{"formula": "initially bare monoclinic HfO2(-111), then modified (O replaced by S: 5.3 per nm²)", "case": "recoil ejection of HfS3 from the surface, kick along the outward normal to the group HfS3 as a whole with ligands that it shared with its neighbours, which has 3 Hf-O and 5 S-Hf bonds to the surface and whose Hf lies 1.44 Å below the highest atom, 1.31 nm² cell at 0 K, one trajectory after a recoil of 17.5 eV, the departing fragment being the kicked atoms with any ligands that hung on them, less any that have broken away", "xc": "r²SCAN molecular dynamics", "greatest force pulling the departing fragment back [eV/Å]": 8.76, "rise of the departing fragment at the maximum attractive force [Å]": 0.69}